Calculated properties

Crystal  Symmetry  Case  Method  Remark  E_surf [J m⁻²]  experimental value
Y3MoO6  #148  (11-23) face  r2SCAN+U  may be polar  1.45  -
Ta3AlC2  P63/mmc  (10-10) surface  r²SCAN  -  2.28  -
Ba3IrO6  C2/m  (001) surface  r²SCAN  -  0.83  -
Tl2AlF5  #123  (100) face  r2SCAN+rVV10  -  0.18  -
K2BeO2  #14  (001) face  r²SCAN  -  0.35  -
Sr2CuFeO3S  #129  (102) face  r²SCAN  -  0.83  -
Ga5P3Te3  #25  (010) face  r²SCAN  -  0.40  -
HfZrSb  #129  (112) face  r²SCAN  -  1.45  -
CClF3  #36  (112) face  r2SCAN+rVV10  -  0.10  -
LaTe5  #63  (021) face  r2SCAN+D4  -  0.19  -
Ba2CuAg  #160  (0001) face  r2SCAN+rVV10  -  0.30  -
Na7Tl  #225  (111) face, another cut  r²SCAN  -  0.27  -
In2Ga4O9  #165  (01-11) face  r²SCAN  -  1.40  -
CuAu-ordered InAlAs2  #115  (100) face  r²SCAN  -  0.70  -
Au2TeS2  #12  (111) face  r2SCAN+rVV10  -  0.27  -
La6TcO12  R-3  (14-50) surface  r²SCAN  -  0.80  -
Na3Cd2Cl7  Cmc21  (010) surface  r²SCAN  -  0.26  -
ZnGaAsTe  #160  (01-18) face  r2SCAN+rVV10  -  0.59  -
MnIr2  #8  (20-1) face  r²SCAN  -  2.19  -
Rb2WO4  C2/m  (40-1) surface  r2SCAN+rVV10  -  0.35  -
LaIr2Al2  #129  (100) face  r²SCAN  -  1.63  -
Mg3(BO3)F3  #176  (10-10) face  r²SCAN  -  0.94  -
Nb6RhPd  #200  (312) face  r²SCAN  -  2.57  -
CuInGeSe4  I-4  (001) surface  r²SCAN  -  0.48  -
Pd5Te2  #12  (20-1) face  r²SCAN  -  0.57  -
ZrGe2  #63  (010) face  GGA-PBEsol  -  1.46  -
Ta  #229  (211) face  r²SCAN  -  2.94  Ta (bcc, Im-3m): mean surface energy 2.8 J/m²
HfTiIr  #74  (103) face  r²SCAN  -  2.50  -
Y3VO6  #148  (21-31) face  r²SCAN  may be polar  1.29  -
Fe5IrSi2  P-4m2  (112) surface  r²SCAN  -  2.10  -
Cd3ZnS4  #215  (331) face  r²SCAN  -  0.62  -
Cd5TeS4  #82  (211) face  r²SCAN  -  0.55  -